Simulation summary

The 13 O atoms (those within 4 Å of the defect) at an O vacancy (charge 0; the missing O was bonded to 3 Ga; nearest metals Ga at 1.6 Å, Ga at 1.7 Å, Ga at 2.4 Å, Ga at 2.8 Å and Ga at 3.2 Å) in a-In–Ga–Zn–O with cation ratio In:Ga:Zn = 1:4:1 was studied in DFT-r2SCAN (remark: not checked against measurements; a learned potential made the glass), where its average O 1s XPS binding-energy shift (initial-state approximation, referenced to the same atoms without the defect) equals 0.01 eV.

Within DFT-r2SCAN, the 11 non-hydroxyl O atoms (those within 4 Å of the defect) at interstitial H (charge -1; as a hydroxyl; nearest metals Ga at 2.5 Å, Ga at 2.6 Å, In at 2.8 Å, Ga at 3.1 Å and Ga at 3.1 Å) in a-In–Ga–Zn–O with cation ratio In:Ga:Zn = 2:1:1 (remark: not checked against measurements; a learned potential made the glass; it may ionize in a larger cell; metals trap two of the electrons, and in HSE06 such forms are almost never as stable as charge +1; includes a lasting rearrangement of the glass; without the cell's charged background, about 0.2 eV higher per unit of positive charge) is found to have an average O 1s XPS binding-energy shift (initial-state approximation, referenced to the same atoms without the defect) of -0.09 eV.

The 10 non-hydroxyl O atoms (those within 4 Å of the defect) at interstitial H (charge +1; as a hydroxyl; nearest metals In at 2.5 Å, In at 2.7 Å, In at 2.8 Å, In at 2.8 Å and In at 2.9 Å) in a-InZnO (In:Zn = 5:1) was studied in DFT-r2SCAN (remark: not checked against measurements; a learned potential made the glass; without the cell's charged background, about 0.2 eV higher per unit of positive charge), where its average O 1s XPS binding-energy shift (initial-state approximation, referenced to the same atoms without the defect) equals -0.03 eV.

Within DFT-r2SCAN, the 17 O atoms (those within 4 Å of the defect) at an O vacancy holding one H (charge -1; as H on metal; the missing O was bonded to 2 In, 1 Ga and 1 Zn; nearest metals In at 1.3 Å, In at 2.1 Å, Ga at 2.3 Å, Zn at 2.7 Å and Ga at 3.4 Å) in amorphous InGaZnO4 (cooled at 3 K/ps) (remark: not checked against measurements; a learned potential made the glass; metals trap two of the electrons, and in HSE06 such forms are almost never as stable as charge +1; without the cell's charged background, about 0.2 eV higher per unit of positive charge) is found to have an average O 1s XPS binding-energy shift (initial-state approximation, referenced to the same atoms without the defect) of 0.09 eV.

Within PBEsol on HSE06 geometries, the model's 9 O atoms bonded to two Zn, one Ga and one In in the amorphous InGaZnO4 in a stack of amorphous SiO2 on amorphous InGaZnO4 (model 2) (remark: atoms' shifts narrowly missed their lab check; one small model of the interface) is found to have a ⟨ΔE_B⟩ of O 1s (initial state, zero at the mean line inside the amorphous InGaZnO₄) of -0.10 eV, a min. initial-state O 1s CLS (vs. a-InGaZnO₄ interior average) of -0.41 eV and a maximum initial-state O 1s XPS chemical shift, measured from the mean peak position inside the amorphous InGaZnO₄ of 0.41 eV.

The 15 O atoms (those within 4 Å of the defect) at an O vacancy holding two H (charge 0; as two H on metals; the missing O was bonded to 2 In and 2 Zn; nearest metals Zn at 1.9 Å, Zn at 2.3 Å, In at 2.4 Å, In at 2.6 Å and Zn at 2.7 Å) in a-InZnO (In:Zn = 1:3) was studied in DFT-r2SCAN (remark: not checked against measurements; a learned potential made the glass; includes a lasting rearrangement of the glass), where its average O 1s XPS binding-energy shift (initial-state approximation, referenced to the same atoms without the defect) equals 0.03 eV.

The 16 O atoms (those within 4 Å of the defect) at an O vacancy holding one H (charge -1; as H on metal; the missing O was bonded to 3 In and 1 Ga; nearest metals In at 1.7 Å, Ga at 2.2 Å, In at 2.2 Å, Ga at 2.5 Å and Ga at 3.5 Å) in amorphous In-Ga oxide (In:Ga = 2:1) was studied in DFT-r2SCAN (remark: not checked against measurements; a learned potential made the glass; metals trap two of the electrons, and in HSE06 such forms are almost never as stable as charge +1; without the cell's charged background, about 0.2 eV higher per unit of positive charge), where its average O 1s XPS binding-energy shift (initial-state approximation, referenced to the same atoms without the defect) equals 0.14 eV.

The 12 O atoms (those within 4 Å of the defect) at an O vacancy holding one H (charge +1; as H on metal; the missing O was bonded to 2 In, 1 Ga and 1 Zn; nearest metals Ga at 1.9 Å, In at 2.4 Å, In at 2.5 Å, Zn at 2.6 Å and In at 3.4 Å) in a-In–Ga–Zn–O with cation ratio In:Ga:Zn = 3:1:1 was studied in DFT-r2SCAN (remark: not checked against measurements; a learned potential made the glass; without the cell's charged background, about 0.2 eV higher per unit of positive charge), where its average O 1s XPS binding-energy shift (initial-state approximation, referenced to the same atoms without the defect) equals 0.11 eV.

Within DFT-r2SCAN, the 12 O atoms (those within 4 Å of the defect) at an O vacancy holding one H (charge +1; as H on metal; the missing O was bonded to 2 In and 2 Ga; nearest metals Ga at 1.8 Å, Ga at 2.0 Å, In at 2.3 Å, In at 2.4 Å and Ga at 3.4 Å) in amorphous In-Ga-Zn oxide (In:Ga:Zn = 4:1:1) (remark: not checked against measurements; a learned potential made the glass; without the cell's charged background, about 0.2 eV higher per unit of positive charge) is found to have an average O 1s XPS binding-energy shift (initial-state approximation, referenced to the same atoms without the defect) of 0.23 eV.

Within PBEsol on HSE06 geometries, the model's 18 O atoms bonded to two Si in the amorphous SiO2 on the channel's upper face in a stack of Al₂O₃/SiO₂ (IL)/Si(001) (remark: atoms' shifts narrowly missed their lab check; one small model of the interface) is found to have an average initial-state O 1s core-level shift relative to the mean binding energy inside the amorphous SiO₂ on the top surface of the channel of -0.02 eV, a lowest initial-state O 1s chemical shift referenced to the average binding energy in the interior of the amorphous SiO₂ on the upper channel surface of -0.22 eV and a highest O 1s binding energy shift neglecting final-state effects, measured from the average line inside the amorphous SiO₂ atop the channel of 0.42 eV.

The 14 non-hydroxyl O atoms (those within 4 Å of the defect) at interstitial H (charge +1; as a hydroxyl; nearest metals In at 2.9 Å, In at 2.9 Å, In at 2.9 Å, In at 3.1 Å and In at 3.1 Å) in In₂O₃ in the amorphous phase was studied in DFT-r2SCAN (remark: not checked against measurements; a learned potential made the glass; without the cell's charged background, about 0.2 eV higher per unit of positive charge), where its average O 1s XPS binding-energy shift (initial-state approximation, referenced to the same atoms without the defect) equals 0.05 eV.

The 12 non-hydroxyl O atoms (those within 4 Å of the defect) at interstitial H (charge +1; as a hydroxyl; nearest metals Ga at 2.4 Å, Zn at 2.5 Å, Ga at 2.7 Å, Ga at 2.8 Å and Zn at 2.8 Å) in a-GaZnO (Ga:Zn = 2:1) was studied in DFT-r2SCAN (remark: not checked against measurements; a learned potential made the glass; without the cell's charged background, about 0.2 eV higher per unit of positive charge), where its average O 1s XPS binding-energy shift (initial-state approximation, referenced to the same atoms without the defect) equals 0.22 eV.

Within DFT-r2SCAN, the 12 O atoms (those within 4 Å of the defect) at an O vacancy (charge +2; the missing O was bonded to 1 In, 2 Ga and 1 Zn; nearest metals Ga at 1.9 Å, Ga at 2.2 Å, Zn at 2.3 Å, In at 2.7 Å and Ga at 3.0 Å) in a-In–Ga–Zn–O with cation ratio In:Ga:Zn = 2:3:1 (remark: not checked against measurements; a learned potential made the glass; without the cell's charged background, about 0.2 eV higher per unit of positive charge) is found to have an average O 1s XPS binding-energy shift (initial-state approximation, referenced to the same atoms without the defect) of 0.46 eV.

The 11 O atoms (those within 4 Å of the defect) at an O vacancy (charge 0; the missing O was bonded to 1 In, 1 Ga and 1 Zn; nearest metals Ga at 1.4 Å, In at 1.8 Å, Zn at 2.5 Å, In at 3.5 Å and In at 3.5 Å) in a-In–Ga–Zn–O with cation ratio In:Ga:Zn = 1:1:4 was studied in DFT-r2SCAN (remark: not checked against measurements; a learned potential made the glass), where its average O 1s XPS binding-energy shift (initial-state approximation, referenced to the same atoms without the defect) equals -0.03 eV.

Within DFT-r2SCAN, the 9 non-hydroxyl O atoms (those within 4 Å of the defect) at interstitial H (charge +1; as a hydroxyl; nearest metals Zn at 2.2 Å, Zn at 2.5 Å, Zn at 2.5 Å, In at 2.7 Å and Zn at 3.1 Å) in a-In–Ga–Zn–O with cation ratio In:Ga:Zn = 1:1:2 (remark: not checked against measurements; a learned potential made the glass; without the cell's charged background, about 0.2 eV higher per unit of positive charge) is found to have an average O 1s XPS binding-energy shift (initial-state approximation, referenced to the same atoms without the defect) of 0.09 eV.

The 13 non-hydroxyl O atoms (those within 4 Å of the defect) at interstitial H (charge -1; as a hydroxyl; nearest metals Ga at 2.3 Å, Zn at 2.5 Å, Ga at 2.6 Å, In at 2.8 Å and In at 2.8 Å) in amorphous In-Ga-Zn oxide (In:Ga:Zn = 3:2:1) was studied in DFT-r2SCAN (remark: not checked against measurements; a learned potential made the glass; metals trap two of the electrons, and in HSE06 such forms are almost never as stable as charge +1; includes a lasting rearrangement of the glass; without the cell's charged background, about 0.2 eV higher per unit of positive charge), where its average O 1s XPS binding-energy shift (initial-state approximation, referenced to the same atoms without the defect) equals -0.15 eV.